ωB97X-D3(BJ) run on reaction of RhH2F4 with H2 to form RhH3F3 and HF in the gas phase (remark: a species has a lower, rearranged form; a species is a high-lying quartet, not what would really form) finished: R_Rh–F (reacting bond in reactant 1) = 1.81 Å, MBO of the reacting Rh–F bond in reactant 1 = 0.91, Hirshfeld stockholder charge of the first reactant's rhodium atom = 0.77 e
ωB97X-D3(BJ) run on transition state for conversion of RhF6 and CH3CH2OH into Rh(CH3CH2O)F5 and HF by homogeneous vapor-phase protonolysis, doublet path, step 2 of 2 (remark: spin-contaminated) finished: scissile Rh–F bond distance = 2.20 Å, Mayer bond order for the rhodium–fluorine bond that undergoes cleavage in the reaction = 0.28, scissile H–O bond distance = 2.11 Å, Mayer bond order for the hydrogen–oxygen bond that undergoes cleavage in the reaction = 0.00, Rh–O distance (bond formed in the reaction) = 2.34 Å, Mayer bond order for the rhodium–oxygen bond established in the course of the reaction = 0.33
ωB97X-D3(BJ) run on transition state for conversion of Rh(OH)2F4 and H2O into Rh(OH)3F3 and HF by homogeneous vapor-phase protonolysis, multiplicity 4 finished: length of the breaking Rh–F bond = 2.53 Å, MBO of the breaking Rh–F bond = 0.20, length of the breaking H–O bond = 1.84 Å, MBO of the breaking H–O bond = 0.04, forming Rh–O bond length = 2.40 Å, Mayer bond order of the forming Rh-O bond = 0.37
ωB97X-D3(BJ) run on gas-phase protolytic ligand exchange between RhF6 and (CH3)2NNH2 forming Rh(CH3N(CH3)NH)F5 and HF finished: R_Rh–F (reacting bond in reactant 1) = 1.81 Å, MBO of the reacting Rh–F bond in reactant 1 = 0.90, Hirshfeld stockholder charge of the first reactant's rhodium atom = 1.05 e, r(H-N) for the reacting bond of reactant 2 = 1.01 Å, MBO(H–N) for the reacting bond in the second reactant = 0.99